Simulation summary

At the HSE level, Co on Si's site near the interface of pseudomorphic Si0.75Ge0.25 on Si(001) (2.1 Å into the Si0.75Ge0.25 from interface 1, at a site bonded to 4 Si, Fermi level at the VBM of Si0.75Ge0.25, against hcp Co and Si) (remark: one site in one model; a hybrid's energy for a metal is a doubtful reference; not checked against measurements) shows an E^f (q = 0) of 2.01 eV, an E^f (q = -1) of 2.32 eV and an E^f (q = -2) of 3.01 eV.
According to rev-vdW-DF2, the Ni(CH2CHCH2)2* + H* → Ni(CH2CHCH2)* + CH3CHCH2* step on Si-terminated NiSi2(111) bearing a H precoverage of 7.8 atoms per nm² (1.15 nm² cell) (remark: the barrier may be too low, as DFT didn't follow the whole path; DFT didn't follow the whole path) has a d(Ni–C) at the transition state for the bond being cleaved of 2.77 Å, a d(C–H) at the transition state for the incipient bond of 1.10 Å, a magnitude of the TS imaginary frequency with the slab atoms held fixed of 105 cm⁻¹, a Bader charge on the adsorbate in the transition state (net) of -0.91 e and a ZPE correction to the forward barrier of 0.06 eV.